Simulation summary

* rock-salt PbSe (Fm-3m): PET-OMat (a learned potential that was trained on PBE), at its own relaxed structure and not DFT's energy of formation -0.57 eV per atom [measured: formation enthalpy -23.9 kcal/mol (298 K)]
* chalcopyrite CuGaTe2 (I-42d): DFT (PBE) energy of formation -0.28 eV per atom [measured: formation enthalpy -168.2 kJ/mol]